Calculated properties

Within HISS, Co2Al3 [I4/mmm] is found to have a net magnetization of 0.24 μB/atom.
Within HSE, tetragonal FeCoNi3 [I4mm, no. 107] is found to have a net magnetization of 1.47 μB/atom.
The (100) surface of RuCo2CuAl4 [I4/mmm] (3.9 Å film) was studied in HSE, where its net magnetization equals 0.39 μB/atom.
Within HSE, FeCo3Pd2 [P-3m1] is found to have a net magnetization of 1.62 μB/atom.
A (110) film of Fe4CoAl (about 8 Å thick, with Sn for the outermost Al) was studied in r²SCAN, where its net magnetization equals 2.07 μB/atom.
Within vdW-DF2, a thin film exposing the (101) face of NbIr (about 9 Å thick, with Mn for the outermost Nb) is found to have a net magnetization of 0.82 μB/atom.
Experimentally, Ni0.75Pt0.25 (alloy) has a saturation moment per atom of 0.44 μB. rhombohedral PtNi3 [R-3m, no. 166] was studied in HISS, where its net magnetization equals 0.82 μB/atom.
the tetragonal Mn4FePtNi4 (110) surface [P4mm, no. 99] (4.1 Å film) was studied in HSE, where its net magnetization equals 2.43 μB/atom.